First-principles data

Crystal  Case  Functional  Remark  Result
freestanding HfO2 membrane with (001) faces and 4 cation layers, derived from the polar oIII polymorph (Pca2_1)  polar direction [001], 1×2 periodicity, 1 O²⁻ relocated per 52 Å² cell (negative face → positive face, by as-cleaved polarity)  LDA on r²SCAN+rVV10 geometries  not checked against measurements; the film left that phase as it relaxed, and what it became depends on the search  slab energy in excess of the bulk crystal divided by the total area of both surfaces 1.908 J/m^2; energy difference E − E_m (m: bulk monoclinic P21/c phase) 828.5 meV per cation; difference in vacuum energy level, positively poled face minus negatively poled face 0.28 eV
free-standing Hf0.5Zr0.5O2 slab (parent phase: tetragonal P42/nmc, orientation: (112), cation layers: 4)  pristine surface, alternating planes of hafnium and zirconium, indexed using lattice parameters 3.6, 3.6 and 5.2 Å  r²SCAN+rVV10  not checked against measurements; the film left that phase as it relaxed, and what it became depends on the search  slab energy in excess of the bulk crystal divided by the total area of both surfaces 1.706 J/m^2; energy difference E − E_m (m: bulk monoclinic P21/c phase) 1071.1 meV per cation; magnitude of the vacuum-level step across the film 0.00 eV
freestanding ZrO2 membrane with (001) faces and 6 cation layers, derived from the polar oIII polymorph (Pca2_1)  polar axis c, each side gains 4 H2O for every 27 Å² cell, face names follow the film's polarization when cut  one-shot HSE06 on r²SCAN+rVV10 orbitals and geometries  not checked against measurements; the film left that phase as it relaxed, and what it became depends on the search  surface excess energy per unit area relative to the parent crystal and gaseous H2O at 0 K, averaged over both sides -0.800 J/m^2; relative energy (references: bulk monoclinic P21/c and free H2O, 0 K) -159.7 meV per cation